Simulation summary

We ran r²SCAN+rVV10 on a free-standing (100)-oriented anatase TiO2 film (I41/amd, 4 cation layers thick) (no adsorbates) (remark: not checked against measurements; these methods wrongly put other TiO2 phases below rutile) and found that its relative energy with respect to the bulk rutile phase (P42/mnm) is 503.0 meV per cation and its parent-crystal energy referenced to the bulk P42/mnm rutile phase is -4.3 meV per cation.